Calculated properties

Crystal, Symmetry, System, Method, Remark, Isotropic hyperfine coupling constant of ¹⁷⁷Hf [MHz], Axial part (A∥ − A_iso)/2 of the ¹⁷⁷Hf hyperfine tensor [MHz]
HfO2, Pca21, "W_Hf, charge -1, spin 3/2, about C1 symmetry, nucleus: Hf with 7 O at 2.05 to 2.22 Å, 3.4 Å from the atom with the most spin", DD-PBE0 on HSE06 geometries, hardly checked against measurements for such a metal; the electron may be partly the host's own; the isotropic part lacks core polarization, 9.17, -0.22